Within HSE, an adatom of Pt on free-standing monolayer 1T-PtSe2 (remark: such sites, shapes and spins missed their lab check) is found to have a net magnetic moment from spin at q = +1 of 1 Bohr magnetons, a net magnetic moment from spin at q = 0 of 0.0 Bohr magnetons and a net magnetic moment from spin at q = -1 of 1 Bohr magnetons.
The P(Hf) defect in HfZrO4 (hafnium zirconate) in Cmmm (with the pure elements as reservoirs) was studied in r2SCAN with HSE06 band edges (remark: not checked against measurements), where its defect formation energy at mid-gap equals 6.78 eV and its ground-state defect charge for EF − EV = Eg/2 equals 1 e.
One He atom in amorphous organosilicate dielectric (SiCOH) with a CH2 bridge fraction of 0.25 (model composition Si32C16O48H32) (at one cell's lowest site, centred 2.93 Å from the nearest atom of the undisturbed glass, closest contact He to H 2.93 Å) was studied in rev-vdW-DF2 on r2SCAN+rVV10 geometries (remark: not checked against measurements; the glass is a bond-switching model), where its gas insertion energy E_ins (w.r.t. the free gas, negative for binding) equals -0.05 eV.
Within ωB97X-D3(BJ), gaseous GaMe2(OH2)⁻ (singlet, in loosely held pieces, anion of: aquadimethylgallium) is found to have a Hirshfeld charge on Ga of -0.04 e.
Within rev-vdW-DF2//r2SCAN+rVV10, the etch step *IrO + *O → IrO2(g) (the Ir is an adatom, and takes O from the terrace) on O-covered Ir(111) (3.9 O atoms per nm² on the terrace) (1.02 nm² cell) (remark: not checked against measurements; a higher saddle may lie on the way) is found to have an activation barrier of 0.73 eV and a reverse activation energy from the adsorbed products of 0.46 eV.
Within r²SCAN, a freestanding (11-20) thin film (t = 1.78 nm) of Os (osmium) in P63/mmc (13 atomic layers) (remark: this method missed its lab check on elements' work functions; the relaxation wasn't fully converged; magnetic here, unlike the bulk, perhaps spuriously) is found to have a Φ of 4.71 eV.
Within r²SCAN, O interstitial in amorphous In-Ga-Zn-O (In:Ga:Zn = 2:3:1) (charge 0, as a peroxide ion, with O bonded to Ga at 2.11 Å, In at 2.20 Å, In at 2.54 Å, and O bonded to Ga at 2.16 Å, In at 2.17 Å, In at 2.48 Å) (remark: a learned potential made the glass) is found to have a distance between the two bonded oxygen atoms of 1.485 Å, a harmonic wavenumber of the highest localised defect vibration (host immobilised) of 885 cm^-1 and an average net Bader charge on that O of -0.72 e.
Within HSE, O-vacancy defect in a-In-Ga-Zn-O of metal composition In:Ga:Zn = 4:2:3 (atomic) (remark: a learned potential made the glass; not checked against measurements) is found to have a standard deviation over sites of the lowest single-hop vacancy migration barrier, charge +2 of 0.32 eV.
Within RPBE//r2SCAN+rVV10, hydroxylated β-Ga2O3(010), with 5.8 terminal OH and 5.8 bridging OH per nm², after replacing 2.9 OH per nm² by Cl (1.37 nm² cell) is found to have a vacuum level offset between the modified and unmodified surfaces (modified minus unmodified), referenced to the bulk-like region of the slab of 0.93 eV.
Within CCSD(T)//ωB97X-D3(BJ), the gas-phase dissociative ionization e⁻ + AlMe(OtBu) → Al(OtBu) + CH3⁺ + 2 e⁻ (remark: not checked against measurements) is found to have a minimum energy thermochemically required for the reaction at 0 K of 11.13 eV.
Within HSE, Ni on Hf's site in monoclinic HfO2 in P21/c (charge +1, spin 1/2, about C1 symmetry, nucleus: Hf with 7 O at 2.04 to 2.37 Å, 2.37 Å from the atom with the most spin) (remark: a lower, rearranged state exists; the ground state is unsure) is found to have a Voronoi spin population of the atom of -0.009 electrons, a local p-channel spin population (PAW-sphere projection) of -0.001 electrons and a Nd↑ − Nd↓ in the atom's PAW sphere of -0.008 electrons.
the reaction of adsorbed AlF with adsorbed H to form adsorbed Al and adsorbed HF on Al-terminated RuAl(100) was studied in harmonic transition-state theory on optB88-vdW//rev-vdW-DF2 (remark: the same calculation in rev-vdW-DF2 missed its lab check on barriers; a lower path, on which other bonds change too, may exist; a lower minimum lies just before the saddle), where its log₁₀(k1/s⁻¹), forward step, per site with θ = 1 for each adsorbed reactant, T = 200 °C equals -13.7, its log₁₀(k1/s⁻¹), forward step, per site with θ = 1 for each adsorbed reactant, T = 300 °C equals -8.9 and its log₁₀(k1/s⁻¹), forward step, per site with θ = 1 for each adsorbed reactant, T = 400 °C equals -5.6.
C on N's site in BN in F-43m (charge 0, spin 1/2, about C3v symmetry) was studied in PBEsol on HSE06 geometries, where its total spin-up minus spin-down population of the B atoms equals 0.21 electrons, its total spin-up minus spin-down population of the C atoms equals 0.28 electrons and its total spin-up minus spin-down population of the N atoms equals 0.52 electrons.
Si-terminated CsCl-type RuSi(100) with a flat, clean surface (primitive surface cell) was studied in LAK + Boltzmann transport (remark: the same calculation in r2SCAN missed its lab check on pure metals), where its non-specularity 1 − p of electron scattering (0 if specular) equals 0.613, its dρ/d(1/t) per surface in the thick-film limit equals 19.88 μΩ cm nm, its pre-relaxation diffuseness 1 - p of electron scattering (0 if perfectly specular) equals 0.730 and its (ρ_film − ρ0)·t/2 for a thick film with two identical, totally diffuse surfaces equals 32.43 μΩ cm nm.
Within transition-state theory on HSE06-D3(BJ)//r2SCAN+rVV10, the reaction O-[C3H9Si]* + MoCl5 → O-MoCl4* + [C3H9Si]Cl at a full inhibitor layer of (dimethylamino)trimethylsilane (bound by SiMe3(NMe2) + H* → SiC3H9* + C2H7N; 2.0 per nm²) on β-Si3N4(0001) with mixed OH/NH termination (6.0 and 6.0 groups per nm², respectively) (1.50 nm² cell, gas at 10 Pa) (remark: not checked against measurements; from a constrained structure, not a true saddle; its electronic state is in doubt; the slab has a lower form; with estimated vibrations) is found to have a log10 k_fwd (k_fwd in s⁻¹, adsorbed reactant) at 400 °C of -7.0.
Within r2SCAN+rVV10, the reaction O-H* + MoO2Br2 → O-MoOBr2(OH)* on a-TiO2 with a surface OH coverage of 4.1 per nm² (1.46 nm² cell) (remark: not checked against measurements; one patch of a glass that a learned potential made) is found to have an E(adsorbed products) − E(separated reactants) of -1.22 eV.